When diffusion of Si-site P via Si vacancies in fluorite-type nickel disilicide is calculated with DFT (r2SCAN), the migration barrier for 3D percolation is 1.45 eV and the max. ETS over solute jumps is 1.08 eV.
We ran r2SCAN+rVV10 with HSE06 band edges on interstitial Au in Au2O(SeO3)2 (space group Pba2) (in equilibrium with the phases into which the crystal would decompose) and found that its defect formation energy with EF halfway between the VBM and CBM is 1.57 eV.
We ran r2SCAN with HSE06 band edges on a Hᵢ center in MgZn₃O₄ (space group Cm) (in the growth environment that most promotes this defect) and found that its formation energy in the +1 charge state with the Fermi level at the valence band maximum is -0.90 eV, its formation energy in the 0 charge state with the Fermi level at the valence band maximum is 2.12 eV and its formation energy in the -1 charge state with the Fermi level at the valence band maximum is 5.58 eV.
We ran DFT (r2SCAN) on B1 yttrium monoselenide(111) surface (Se-terminated, with Y beneath) and found that its work function is 4.94 eV.
When C₃H₁₂NNaO₈P₂(010) surface (space group P1̄) (O-terminated, with H beneath) is calculated with r2SCAN+rVV10, the surface energy is 0.41 J/m².
When RbCrV₂O₇(210) surface (space group P2/c) (terminated by 2 O, with O beneath, from the bulk band edges) is calculated with hybrid DFT (HSE06), the electron affinity χ is 4.58 eV.
We ran r2SCAN+rVV10 on TaSeS (space group P3m1) and found that its ΔHf is -1.04 eV/atom.
We ran hybrid DFT (HSE06) on a B_Si center in kyanite (Al₂SiO₅) (space group P1̄) (2i Wyckoff site with reduced coordinates (0.21, 0.7, 0.07)) (remark: further charges may be stable) and found that its free-to-bound emission linewidth at 300 K (electron capture in charge state 0) is 0.96 eV.